Within PBE+rVV10L, bcc Fe(001) in No. 229 (film thickness 15.6 Å) is found to have a density of states within about 0.2 eV of the Fermi level of 1.129 states/eV per atom, a spin polarisation near the Fermi level of 3.32 % and a largest spin moment on one atom of 2.963 μB. Within r²SCAN, orthorhombic TiHfSi4(010) in No. 38 (film thickness 5.4 Å) is found to have a density of states within about 0.2 eV of the Fermi level of 0.777 states/eV per atom. Within r²SCAN, the (101) surface of Ca3Cu2O4Cl2 in I4/mmm (3.8 Å film) is found to have a density of states within about 0.2 eV of the Fermi level of 0.284 states/eV per atom. A free-standing 2D crystal of monoclinic VTiP2Te6 in No. 5 (number of layers: 1) was studied in rVV10, where its density of states within about 0.2 eV of the Fermi level equals 0.617 states/eV per atom, its spin polarisation near the Fermi level equals 45.63 % and its largest spin moment on one atom equals 2.094 μB. Within optB88-vdW, a slab cut parallel to the (100) plane of Ni3Pt2 (roughly 8 Å in thickness, a {211} face of the cubic parent, outermost platinum substituted with manganese) is found to have a density of states within about 0.2 eV of the Fermi level of 1.199 states/eV per atom, a spin polarisation near the Fermi level of -59.73 % and a largest spin moment on one atom of 3.817 μB. Within AM05, MgSnBi2 in R3m is found to have a density of states within about 0.2 eV of the Fermi level of 0.208 states/eV per atom and a mean Fermi velocity of 4.019 10⁵ m/s. body-centered cubic K(111) (film thickness 12.1 Å) was studied in revPBE, where its density of states within about 0.2 eV of the Fermi level equals 0.615 states/eV per atom. trigonal InCuAg2(11-20) in No. 156 (film thickness 4.5 Å) was studied in r²SCAN (remark: doubtful), where its density of states within about 0.2 eV of the Fermi level equals 0.394 states/eV per atom. Within PBE, Ge3Si3C2 in P3m1 is found to have a density of states within about 0.2 eV of the Fermi level of 0.276 states/eV per atom. Within PBE+D3(BJ), a free-standing 2D crystal of monoclinic TaHfSe4 in No. 12 (number of layers: 1) (remark: doubtful) is found to have a density of states within about 0.2 eV of the Fermi level of 0.386 states/eV per atom. Within PBEsol, trigonal In3AsSb2(11-20) in No. 164 (film thickness 6.2 Å) (remark: doubtful) is found to have a density of states within about 0.2 eV of the Fermi level of 0.705 states/eV per atom. Within PBE, orthorhombic TiSi in No. 65 is found to have a density of states within about 0.2 eV of the Fermi level of 0.566 states/eV per atom. The (10-10) surface of CoZn in P6/mmm (15.5 Å film) was studied in revPBE, where its density of states within about 0.2 eV of the Fermi level equals 0.778 states/eV per atom, its spin polarisation near the Fermi level equals -60.26 % and its largest spin moment on one atom equals 1.490 μB. Within PBE, L12 Pt3Sc(111) in No. 221 (film thickness 6.9 Å) is found to have a density of states within about 0.2 eV of the Fermi level of 0.973 states/eV per atom. Within AM05, tetragonal NiCoHfSi2 in No. 119 is found to have a density of states within about 0.2 eV of the Fermi level of 0.752 states/eV per atom. monoclinic Fe2Cr3(100) in No. 12 (film thickness 17.1 Å) was studied in PBE (remark: doubtful), where its density of states within about 0.2 eV of the Fermi level equals 1.071 states/eV per atom, its spin polarisation near the Fermi level equals 13.46 % and its largest spin moment on one atom equals 1.760 μB. A slab cut parallel to the (100) plane of ZnPtZr4 (~11 Å thick ({001} of the parent tetragonal lattice), outermost Zr replaced by Ta) was studied in PBEsol, where its density of states within about 0.2 eV of the Fermi level equals 1.228 states/eV per atom. Within PBEsol, tetragonal Pd2SrAs2(100) in No. 139 (film thickness 6.5 Å) (remark: doubtful) is found to have a density of states within about 0.2 eV of the Fermi level of 0.460 states/eV per atom. Within PBEsol, hexagonal GaPtY(10-10) in No. 189 (film thickness 6.3 Å) is found to have a density of states within about 0.2 eV of the Fermi level of 0.796 states/eV per atom. orthorhombic TaYSi2 in No. 26 was studied in PBEsol, where its density of states within about 0.2 eV of the Fermi level equals 0.268 states/eV per atom. monoclinic Hf2P3I3 in No. 6 was studied in PBE, where its density of states within about 0.2 eV of the Fermi level equals 0.196 states/eV per atom. Within LDA, ThCr2Si2-type Rh2BaAs2(101) (film thickness 3.8 Å) is found to have a density of states within about 0.2 eV of the Fermi level of 1.145 states/eV per atom. orthorhombic AlGaTi2(110) in No. 47 (film thickness 4.6 Å) was studied in PBE, where its density of states within about 0.2 eV of the Fermi level equals 1.581 states/eV per atom. MnP-type PtGe in No. 62 was studied in PBE, where its density of states within about 0.2 eV of the Fermi level equals 0.240 states/eV per atom.